polar Pca2_1 Hf₀.₅Zr₀.₅O₂(001) slab between the Ti faces of two TiN(111) electrodes shorted together, 8 cation planes thick, ordered alloy, at +1% biaxial strain, rock-salt TiN strained to fit the film, abrupt single-domain model, polarization counted from cubic fluorite by RPBE on r2SCAN+rVV10 geometries (remark: the same calculation in HSE06 missed its lab check) => φ_Bn at the interface where P points from the electrode into the film 0.70 eV, electron barrier height for polarization directed toward the interface 0.63 eV, p-type SBH (polarization away from the interface) 3.46 eV, Φ_p (P pointing toward the interface) 3.53 eV